Calculated properties

Calculations on a surface Ni atom (bonded to 3 Si, and to N of the adsorbate; level with the adsorbate-free surface's top heavy atom) beside intact adsorbed NO on bare (010) surface of NiSi (space group Pnma, b < a and b < c) (0.89 nm⁻² coverage) with RPBE ΔSCF on r2SCAN+rVV10 geometries (remark: its lab check passed, but had no case like this; the thin slab distorts; the surface is metastable, as it has a lower form; its calibration, in a metal, may not carry over; at best metastable, as a reacted form is lower) yield a Ni 2p3/2 binding energy (referenced to the Fermi level, calibrated to one measured line) of 852.68 eV. Calculations on a surface Ni atom (bonded to 6 Al and 4 Ni, and to Cl of the adsorbate; 0.2 Å below the adsorbate-free surface's top heavy atom; one of 2 alike) beside reacted SnCl4 (split into Cl3Sn (on Al and Ni) and Cl (on Al and Ni)) on bare NiAl(110) (coverage 1.08 per nm²) with PBEsol ΔSCF on r2SCAN+rVV10 geometries (remark: its lab check passed, but had no case like this; other products may be lower) yield a Ni 2p3/2 binding energy (referenced to the Fermi level, calibrated to one measured line) of 852.45 eV and a Ni 2p3/2 chemical shift referenced to the substrate's own Ni 2p3/2 line of -0.42 eV.